Simulation summary

Task: estimate the r2SCAN result for Ba2LaCu2TlO7 (Pmm2) (+0.5% uniaxial strain along [001]).
Answer: longest distance from Ba to its first shell of neighbours 2.939 Å and mean transverse strain -0.163 %

Q: What does r2SCAN give for GdFeO3-type BaZrS3 (+1% biaxial strain in the (100) plane)?
A: The longest distance from Ba to its first shell of neighbours is 3.349 Å and the strain normal to the (100) plane is -1.241 %.

Q: What does PBEsol give for BaSrTi2O6 (Amm2) (+1% uniaxial strain along [100])?
A: The longest distance from Ba to its first shell of neighbours is 2.874 Å.

Task: estimate the PBEsol result for BaNi2GeAs (C2/m) (-1% uniaxial strain along [010]).
Answer: longest distance from Ba to its first shell of neighbours 3.852 Å and mean transverse strain 0.328 %

Task: estimate the r2SCAN result for Ba2Sr2Sn3Si5 (Cm) (-1% biaxial strain in the (001) plane).
Answer: longest distance from Ba to its first shell of neighbours 3.436 Å and strain normal to the (001) plane 0.352 %

Task: estimate the PBE result for orthorhombic BaI2 (Pnma) (+2.25% uniaxial strain along [100]).
Answer: longest distance from Ba to its first shell of neighbours 3.657 Å and mean transverse strain -0.789 %

Task: estimate the PBEsol result for Ba4P2FCl (C2/m) (+0.5% biaxial strain in the (010) plane).
Answer: longest distance from Ba to its first shell of neighbours 3.278 Å and strain normal to the (010) plane -0.333 %

Q: What does r2SCAN give for Ba2YInSe5 (Cmc21) (+1% biaxial strain in the (001) plane)?
A: The longest distance from Ba to its first shell of neighbours is 3.815 Å and the strain normal to the (001) plane is -0.949 %.

Q: What does PBEsol give for BaPI (Cc) (-1.2% biaxial strain in the (100) plane) (remark: doubtful)?
A: The longest distance from Ba to its first shell of neighbours is 3.485 Å.

Q: What does PBEsol give for BaTiO3 (C2221) (+0.8% biaxial strain in the (001) plane)?
A: The longest distance from Ba to its first shell of neighbours is 3.027 Å and the strain normal to the (001) plane is -0.362 %.